Calculated properties

formula & symmetry & system & theory & result \\
\hline
InTaS2Se2 & P21/c & (001) surface, 9.5 Å film & PBEsol & average distance from each atom to its closest neighbor 2.436 Å; film thickness (nucleus to nucleus) 9.704 Å; smallest interatomic separation 2.230 Å \\
Li2TaSbO6 & R-3 & (11-20) surface, 10.4 Å film & PBE & average distance from each atom to its closest neighbor 1.938 Å; film thickness (nucleus to nucleus) 9.702 Å; smallest interatomic separation 1.792 Å \\
Al$_5$Cu(001) surface & P2/m, No. 10 & slab thickness = 20.0 Å & LDA & average distance from each atom to its closest neighbor 2.648 Å; film thickness (nucleus to nucleus) 18.22 Å; smallest interatomic separation 2.552 Å \\
ordered W$_{0.75}$Mo$_{0.25}$Si$_2$(010) surface & Cmmm, No. 65 & slab thickness = 11.8 Å & PBE & average distance from each atom to its closest neighbor 2.567 Å; film thickness (nucleus to nucleus) 10.33 Å; smallest interatomic separation 2.520 Å \\
CeTh$_2$O$_6$(001) surface & Immm, No. 71 & slab thickness = 5.8 Å & r2SCAN & average distance from each atom to its closest neighbor 2.326 Å; film thickness (nucleus to nucleus) 3.728 Å; smallest interatomic separation 2.280 Å \\
MgAl & R-3m & (10-10) surface, 5.3 Å film & PBE & average distance from each atom to its closest neighbor 2.834 Å; film thickness (nucleus to nucleus) 4.513 Å; smallest interatomic separation 2.811 Å \\
PbCl$_2$(110) surface & Fm-3m, No. 225 & slab thickness = 7.3 Å & PBEsol & average distance from each atom to its closest neighbor 2.909 Å; film thickness (nucleus to nucleus) 4.808 Å; smallest interatomic separation 2.824 Å \\
ordered Hf$_{0.5}$Ti$_{0.5}$Si$_2$(110) surface & F222, No. 22 & slab thickness = 4.3 Å & PBE & average distance from each atom to its closest neighbor 2.476 Å; film thickness (nucleus to nucleus) 3.104 Å; smallest interatomic separation 2.406 Å \\
Ge3C & R3m & (11-20) surface, 3.6 Å film & PBEsol & average distance from each atom to its closest neighbor 2.018 Å; film thickness (nucleus to nucleus) 3.020 Å; smallest interatomic separation 1.867 Å \\
tetragonal BiOCl & P4/nmm, No. 129 & two-dimensional crystal, 3-layer & PBE+D3(BJ) & average distance from each atom to its closest neighbor 2.574 Å; vertical distance between the top and bottom atoms 20.13 Å; mean layer spacing 7.405 Å \\
TiMoGeSi3 & C2 & (100) surface, 4.1 Å film & PBEsol & average distance from each atom to its closest neighbor 2.521 Å; film thickness (nucleus to nucleus) 2.703 Å; smallest interatomic separation 2.481 Å \\
rutile-type WO$_2$(001) surface & - & slab thickness = 6.8 Å & PBE & average distance from each atom to its closest neighbor 1.938 Å; film thickness (nucleus to nucleus) 5.219 Å; smallest interatomic separation 1.906 Å \\
IrRu(11-20) surface & P-6m2, No. 187 & slab thickness = 6.8 Å & PBEsol & average distance from each atom to its closest neighbor 2.578 Å; film thickness (nucleus to nucleus) 5.156 Å; smallest interatomic separation 2.574 Å \\
zinc-blende InSb & F-43m & (110) surface, 13.8 Å film & PBEsol & average distance from each atom to its closest neighbor 2.814 Å; film thickness (nucleus to nucleus) 12.13 Å; smallest interatomic separation 2.800 Å \\
ordered Cd$_{0.5}$Zn$_{0.5}$Te(11-20) surface & P3m1, No. 156 & slab thickness = 4.5 Å & PBE & average distance from each atom to its closest neighbor 2.641 Å; film thickness (nucleus to nucleus) 2.916 Å; smallest interatomic separation 2.593 Å \\
SrZn2N2 & P2/m & (110) surface, 10.2 Å film & PBEsol & average distance from each atom to its closest neighbor 2.038 Å; film thickness (nucleus to nucleus) 7.910 Å; smallest interatomic separation 1.839 Å \\